Simulation summary

formula, symmetry, system, method, remark, surface energy γ [J m-2]
orthorhombic titanium silicide (TiSi2), "Immm, #71", "(010) face, 11.9 Å thick", GGA-PBEsol, doubtful: it includes the strain energy of another functional's geometry, 2.08